Simulation summary

1. ReVSe2S2, ultrathin sheet, +1% uniaxial strain in its plane, at right angles to a shortest lattice vector: PW91 (remark: doubtful) CBM depth below vacuum 4.30 eV
2. HfSi3C4 in P3m1: PET-OMat-S (machine-learned potential) (remark: without LO-TO splitting) maximum zone-center phonon frequency (no LO-TO splitting) 881 cm^-1